## bare Cu(111) versus methylated amorphous SiO2 (a model of SiOCH), with 2.8 Si-CH3 and 1.4 OH per nm², initial uptake of bis(cyclopentadienyl)ruthenium after the inhibitor 3-hexyne (100 Pa; a layer with a one-molecule gap in each cell wherever it stays), precursor at 10 Pa
transition-state theory on rev-vdW-DF2//r²SCAN+rVV10 (no better than guessing on published processes) results
remark: this method missed its lab check on sticking probabilities; first steps on ideal surfaces, not a film's selectivity; one patch of a glass that a learned potential made; the slab may have a lower form; this approach missed its lab check on selectivity; uptake on Cu(111) is rough; uptake on SiOCH may be too low
log10 of the uptake rate on Cu(111) over that on SiOCH (150 °C): 14.1
log10 of the uptake rate on Cu(111) over that on SiOCH (250 °C): 8.3
log10 of the uptake rate on Cu(111) over that on SiOCH (350 °C): 8.5